* reaction Co(iPr-amd)2* + H* → Co(iPr-amd)* + HiPr-amd* on Co/Si-terminated CoSi(100) precovered with 10.2 H per nm², 1.56 nm² cell, HiPr-amd: N,N'-diisopropylacetamidine, iPr-amd: N,N'-diisopropylacetamidinate: rev-vdW-DF2 (remark: the barrier may be far too high, as the path may not begin at the reactant's lowest pose; close to its periodic image, so may depend on the cell's size) d(Co–N) at the transition state for the bond being cleaved 3.10 Å, N-H bond length in the transition state (forming bond) 1.41 Å, magnitude of the imaginary vibrational wavenumber at the saddle point, slab kept rigid 995 cm^-1, Q_ads^TS (Bader, net) -0.73 e, E_ZPE(TS) − E_ZPE(IS) -0.09 eV
* HCOOH* dissociation to COOH* + H* on O/Ru(0001) with 9.8 O atoms/nm², simulation cell of 1.02 nm² in the surface plane: r2SCAN+rVV10//rev-vdW-DF2 (remark: the same calculation in rev-vdW-DF2 missed its lab check on clean surfaces' barriers; the barrier may be too high, as the path starts above the reactants' lowest state; any barrier to entering the layer is left out) transition-state energy relative to the gas-phase reactant -0.14 eV
* amorphous In-Ga-O with In:Ga = 1:1, In atom (with a share of the trapped electrons; neighbours O at 2.11, 2.19 and 2.24 Å; nearest metal Ga at 2.62 Å; 1.77 Å from the defect) at an O vacancy holding one H (charge -1; as H on metal; the missing O was bonded to 2 In and 1 Ga; nearest metals Ga at 1.5 Å, In at 1.8 Å, In at 2.3 Å, Ga at 3.0 Å and Ga at 3.3 Å): LAK on r2SCAN geometries (remark: such values missed their lab check, which had only other elements; a learned potential made the glass; it may ionize in a larger cell; metals trap two of the electrons, and in HSE06 such forms are almost never as stable as charge +1) ¹¹⁵In C_Q -337 MHz, quadrupolar asymmetry 0.39
* adsorbate-free Co(0001), surface Co atom (bonded to 9 Co, and to O of the adsorbate; 0.2 Å above the adsorbate-free surface's top heavy atom; one of 2 alike) beside intact adsorbed O3, surface coverage 1.19 nm⁻²: r2SCAN+rVV10 (remark: at best metastable, as a reacted form is lower) Co-Co bond length (min) 2.45 Å, length of the longest cobalt–cobalt bond 2.59 Å, d(Co–O_ads) 1.82 Å
* β-Si3N4(0001) with 6.0 OH and 6.0 NH per nm², band of the bend of OH bonded to Si (one mode per cell) at the reacting site after the step O-H* + SiMe3(NMe2) → O-SiMe3* + HNMe2, 1.5 nm² cell: DFT-PBEsol (remark: not checked against measurements; the product may have lower forms) IR intensity per cell from the dynamic dipole normal to the surface 64 km/mol
* w-Al0.67Sc0.33N(0001) capacitor (Mo(110) electrodes, shorted, V = 0), 8 cation planes thick, ordered alloy with zigzag chains of the rarer cation, bcc Mo strained to fit the film, abrupt single-domain model, with Al in place of the metal of the electrode's first plane at its top interface, polarized away from the top interface: TASK on r2SCAN+rVV10 geometries (remark: not checked against measurements; an electrode reconstructed) shift of the top interface's electron barrier from the unmodified interface's -0.34 eV
* β-ZrF4(100) plus one ZrF4 formula unit, added Zr atom (originally bonded to 6 F) carrying 2 I (the surface has 2 F fewer), lateral cell area of 1.54 nm²: r2SCAN+rVV10 Bader charge of the Zr atom 2.58 e, net Bader charge of all ligands -0.96 e, outward displacement of the Zr atom 0.26 Å, shortest Zr-surface bond distance, d_min 2.07 Å, number of remaining Zr–surface bonds 3
* Si(100)-2×1 slab with the dangling bond of every dimer atom saturated by one H, reaction Si-H* + Pt(acac)2 → Si-Pt(acac)* + Hacac (ligand exchange on a hydrogen-ended surface), periodic cell with a 1.18 nm² cross section: r2SCAN+rVV10 (remark: crowded by its periodic images) zero-point correction to the barrier height measured from the adsorbed reactants -0.06 eV, ZPE(TS) − ZPE(separated reactants) -0.05 eV
* freestanding (001)-oriented ZrO2 thin film 6 cation layers thick, cut from the ferroelectric orthorhombic Pca2_1 phase, P along [001], 1×2 supercell, 2 each of OH⁻ on the (+) polar surface and H⁺ on the (−) polar surface, Zr-site doping with 1 Zn plus 1 O vacancy per 53 Å² supercell, Zn in cation layer 1 counted from the (+) surface: r2SCAN+rVV10 (remark: not checked against measurements; the doped film is only metastable; sensitive to the arrangement of H) doping-induced shift of the vacuum level at the positive polar face relative to that at the negative polar face 0.68 eV
* amorphous Ga-Zn oxide (Ga:Zn = 1:5), O atom (neighbours Ga at 1.81 Å (which has 4 O), Ga at 1.86 Å (3 O), Zn at 1.98 Å (4 O); 3.56 Å from the defect) at an O vacancy holding one H (charge 0; as H on metal; the missing O was bonded to 1 Ga and 3 Zn; nearest metals Zn at 1.6 Å, Ga at 1.9 Å, Zn at 2.3 Å, Zn at 2.3 Å and Ga at 3.2 Å): LAK on r2SCAN geometries (remark: not checked against measurements; a learned potential made the glass; it may ionize in a larger cell; this form is never the stable one in HSE06) contact hyperfine parameter for O-17 -66.3 MHz, smallest-magnitude ¹⁷O A-tensor principal component -56.3 MHz, oxygen-17 principal hyperfine parameter A of intermediate magnitude -56.9 MHz, principal value of A(¹⁷O) with the largest magnitude -85.7 MHz
* gas-phase ligand exchange Cu(acac)2 + Si2H6 → CuH(acac) + CH3C(O)CHC(CH3)OSiH2SiH3, acac: acetylacetonate: ωB97X-D3(BJ) ΔS_rxn at 298 K and 1 bar 36.4 J/(mol K), zero-point energy correction to the reaction enthalpy 1.2 kJ/mol
* polar orthorhombic (Pca21) Hf0.5Zr0.5O2 with La on 3.12% of the cation sites and F on 1.56% of the anion sites, unstressed, a single quasi-random Zr16Hf15LaO63F supercell, uniform P reversal in which polar and spacer layers trade places: r2SCAN+rVV10 (remark: another path to the same state is lower) volume per cation site (TS) 36.08 Å3, calculated bandgap (at the transition state) 5.0 eV
* MoO2Br2 adsorbed on O-precovered Mo(321) with 10.8 O atoms per nm², simulation cell of 1.11 nm² in the surface plane: rev-vdW-DF2 (remark: this method missed its lab check on clean surfaces; the layer rearranges into a higher form than its reference, and a lower one may exist; an adsorbed state may be short-lived; it may split as it lands) ΔE_ads relative to the clean surface (positive = weaker adsorption) 3.06 eV
* wurtzite aluminum nitride [P6_3mc], (Zn_Al + Ga_Al) complex, charge +1, spin 1, about Cs symmetry, nucleus: N with 3 Al at 1.87 to 1.91 Å and 1 Zn at 1.93 Å, 3.27 Å from the atom with the most spin, mean of 2 alike: hybrid DFT (HSE06) p-orbital spin population in the atom's PAW sphere 0.125 electrons
* the aqueous oxidation of the Si-Sb bond of SiH2(OH)-SbH2 (a cluster model of antimony-doped silicon) by H2O2 with F⁻, 3 further explicit waters, etchant at 1 mol/L, its parts already together, multistep oxidation: LC-ωPBE-D3(BJ)/SMD//B3LYP-D4 (remark: this method missed its lab check; the change with temperature is unreliable) per-bond log10 TST rate (rate in s⁻¹) for 1 M preassociated etchant at T = 80 °C -2.2
* amorphous SiO2 with 4.1 F per nm², etch step (*O)SiF3 + CF3(g) → *O• + SiF3(CF3)(g) (CF3• breaking the last Si-O back bond, from the Si side; once the site has reacted with 1 HF), at a site where one Si atom starts bonded to F at 1.56, F at 1.56, F at 1.57, O at 1.60 Å, 1.45 nm² cell: HSE06-D3(BJ)//r2SCAN+rVV10 with a CCSD(T) cluster correction (remark: this method missed its lab check on barriers; one patch of a glass that a learned potential made; one site of one small amorphous model; semilocal DFT tends to lower or remove radicals' barriers; the surface is metastable, as it has a lower form) Ea from the adsorbed state 3.10 eV, energy of the TS referenced to the separated reactants 2.84 eV, barrier for the reverse step, starting from the adsorbed products 0.34 eV, overall barrier height with desorption, max(Ej − Ei) for state j after state i 3.10 eV
* *SiHI3 → *SiI3 + *H on the Co/Si-terminated CoSi2(110) facet: rev-vdW-DF2 (remark: this method missed its lab check; it probably has a faster way to split; the saddle is mainly another motion than the bond's breaking) reaction barrier measured from the adsorbed reactant 0.29 eV, transition-state energy relative to the gas-phase reactant -0.81 eV
* zinc-blende CdS [F-43m], Ir on Cd's site: DD-RSH-CAM (remark: spin-orbit coupling matters here, and is left out; less sure for a partly filled d or f shell) trap level Et − Ev (+2/+1) 0.69 eV, trap depth Ec − Et (+2/+1) 1.99 eV, trap level Et − Ev (+1/0) 1.12 eV, trap depth Ec − Et (+1/0) 1.56 eV
* bilayer of H-MoSTe (Te-Mo-S from the bottom) on H-MoSTe (S-Mo-Te from the bottom) in AbA BcB stacking, site order: bottom to top, uppercase = anion: HSE06-D3(BJ) on r2SCAN+rVV10 geometries (remark: not checked against measurements) electrostatic potential jump from the vacuum below to the vacuum above -19.1 mV
* N_O defect near the interface between amorphous HfO2 and the amorphous InGa3Zn2O8 beneath it, 2.3 Å into the amorphous InGa3Zn2O8 from interface 1, at a site bonded to 2 Ga + 1 In, Fermi level at the VBM of amorphous InGa3Zn2O8, against N2 molecules and O2 molecules: hybrid DFT (HSE06) (remark: one site in one model; includes a wider rearrangement of the stack; not converged with the cell's size; not checked against measurements) formation energy, charge state +3 -2.57 eV, formation energy, charge state +2 -0.09 eV, formation energy, charge state +1 1.97 eV, formation energy, charge state -1 6.81 eV
* amorphous Ga-Zn oxide (Ga:Zn = 2:1), Zn atom (bonded to 4 O; 3.95 Å from the defect) at interstitial H (charge -1; as H on metal; nearest metals Ga at 1.6 Å, Zn at 2.1 Å, Ga at 2.3 Å, Ga at 2.9 Å and Ga at 3.1 Å): HSE06 on r2SCAN geometries (remark: such values missed their lab check; a learned potential made the glass; usually not the lowest form at this charge; includes a lasting rearrangement of the glass) ⁶⁷Zn NQCC (C_Q) 11.2 MHz
* palladium cluster containing 6 atoms, supported on titanium(0001), minimum-energy configuration found, non-reacted with the surface: DFT-PBEsol (remark: the same calculation in r2SCAN+rVV10 missed its lab check; the program warned about an electronic state; the slab's magnetism may be an artefact) energy per atom to break the cluster up completely into isolated adatoms on the surface 0.06 eV, formation energy per atom relative to the bulk metal -1.06 eV, cluster binding energy per atom with respect to atoms in vacuum (> 0 if bound) 5.50 eV, energy required to break up into separate 3- and 3-atom clusters on the surface 0.22 eV
* reaction IrCl(CO)3* → IrCl(CO)2* + CO* on Si-terminated IrSi(011) (axes b < a < c) precovered with 7.6 CH3 per nm², simulation cell of 1.57 nm² in the surface plane: optB88-vdW//rev-vdW-DF2 (remark: the same calculation in rev-vdW-DF2 missed its lab check on clean surfaces' barriers; the layer rearranges into a higher form than its reference, and a lower one may exist; it binds differently on the clean surface) coverage-induced shift of the transition-state energy from its clean-surface value, both relative to the gas phase 3.27 eV
* the gas-phase ligand exchange ReF6 + BCl3 → ReClF5 + BCl2F: transition-state theory with Eckart tunneling on PBE0-D3(BJ)//ωB97X-D3(BJ) (remark: not checked against measurements; strong spin-orbit coupling is left out) log10 k at 100 °C (high-pressure limit, k in cm³ molecule⁻¹ s⁻¹) -27.1, log10 k at 200 °C (high-pressure limit, k in cm³ molecule⁻¹ s⁻¹) -24.5, log10 k at 300 °C (high-pressure limit, k in cm³ molecule⁻¹ s⁻¹) -22.8, log10 k at 400 °C (high-pressure limit, k in cm³ molecule⁻¹ s⁻¹) -21.5
* monolayer SnS2 on a polar monolayer of CuBiP2S6, √3×√3 on 1×1 cells, rotated by 30°, the polar layer strained to fit, as the polar layer's dipole switches from away from SnS2 to toward it: HSE06-D3(BJ) on r2SCAN+rVV10 geometries (remark: not checked against measurements) change in the vacuum electrostatic potential offset V_top − V_bottom 0.645 V
* amorphous Nb2O5, reaction Nb-O + NH3 → Nb-NH2 + H-O of one molecule with one Nb-O bond, at one 3.39 Å bond picked for a low transition state, with the attacked Nb bonded to 5 O, and the leaving O to 2 Nb at angles of 113° and 134° to the bond, in the product: r2SCAN+rVV10 (remark: a learned potential made the glass; other bonds change too; the attacked bond doesn't fully break) atoms-in-molecules (AIM) charge on the Nb undergoing attack 2.75 e, leaving O Bader charge -1.26 e, Bader charge of the nitrogen from the molecule -1.37 e, Bader charge q(H) of the transferred atom 0.65 e
* amorphous In-Zn-O with In:Zn = 1:3, O atom (neighbours Zn at 1.91 Å (which has 3 O), Zn at 1.98 Å (4 O), Zn at 2.10 Å (4 O), In at 2.36 Å (5 O); 2.61 Å from the defect) at an O vacancy (charge 0; the missing O was bonded to 2 In and 2 Zn; nearest metals Zn at 1.8 Å, In at 2.2 Å, In at 2.2 Å, Zn at 2.4 Å and Zn at 3.1 Å), broadened by 1 eV, energy scale aligned to the experimental peak of ZnO: r2SCAN with a full core hole (remark: not checked against measurements; a learned potential made the glass; it may ionize in a larger cell) maximum cross-section σ_max of the 1st of 4 O K-edge absorption peaks 0.89 Mb, O K-edge XAS intensity at the top of peak 2 of 4 (as a cross section) 0.92 Mb, oxygen K-edge X-ray absorption cross section at peak 3 of 4 0.46 Mb, O K-edge absorption cross section at the 4th of 4 peaks 0.56 Mb
* gaseous WF5(NiPr2), name: (diisopropylamido)pentafluorotungsten: G0W0@ωB97X-D3(BJ)//ωB97X-D3(BJ) (remark: not checked against measurements) binding energy of occupied level 1 counted down from the HOMO, degenerate levels counted once 10.1 eV, binding energy of occupied level 2 counted down from the HOMO, degenerate levels counted once 12.0 eV, binding energy of occupied level 3 counted down from the HOMO, degenerate levels counted once 12.6 eV, binding energy of occupied level 4 counted down from the HOMO, degenerate levels counted once 12.9 eV, binding energy of occupied level 5 counted down from the HOMO, degenerate levels counted once 13.5 eV, binding energy of occupied level 6 counted down from the HOMO, degenerate levels counted once 13.8 eV
* amorphous In-Zn-O with In:Zn = 2:1, Zn atom (bonded to 4 O; to 5 O without the defect; 3.89 Å from the defect) at interstitial H (charge +1; as a hydroxyl; nearest metals In at 2.6 Å, In at 2.7 Å, In at 2.8 Å, In at 2.9 Å and In at 3.0 Å): LAK on r2SCAN geometries (remark: such values missed their lab check; a learned potential made the glass) ⁶⁷Zn NQCC (C_Q) -20.5 MHz
* wurtzite GaN [P63mc], Li on Ga's site next to Mn on Ga's site, charge -1, Cs symmetry, local vibrational mode: the 7th highest of 7, in a phonon gap: DFT (r2SCAN) mode kinetic energy fraction on the defect Li 0.82, angle between the c axis and the displacement of the defect Li atom 64 deg
* ring ligand loss from adsorbed Ni(cyclo[CCHCHCHCH])(NO) to give Ni(NO)* and cyclo[CCHCHCHCH]* on the Al termination of Ni2Al3(10-11): harmonic transition-state theory on rev-vdW-DF2 (remark: this method missed its lab check on barriers; a ligand is bound by another atom than usual; the surface itself rearranges; a lower path, on which other bonds change too, may exist; a lower minimum than the products' lies just after the saddle; DFT didn't follow the whole path) log₁₀(k_−1/s⁻¹), reverse step, per site with θ = 1 for each reacting adsorbate, T = 300 °C -4.2
* amorphous In-Ga-Zn oxide (In:Ga:Zn = 1:4:1), O atom (bonded to 1 In and 2 Ga at 1.87 to 2.06 Å), defect-free, quenched sample 4: DFT (r2SCAN) (remark: such values missed their lab check; a learned potential made the glass) C_Q (e²qQ/h) of ¹⁷O 4.08 MHz, quadrupolar asymmetry 0.75